Simulation summary

- chemisorbed atomic I on an Ru(0001) surface carrying 1.9 × 10¹⁴ cyclohexa-1,3-diene molecules per cm², 1.59 nm² cell, chd: 1,3-cyclohexadiene: optB88-vdW//rev-vdW-DF2 (remark: the same calculation in rev-vdW-DF2 missed its lab check on clean surfaces) adsorption energy (negative if bound) -3.58 eV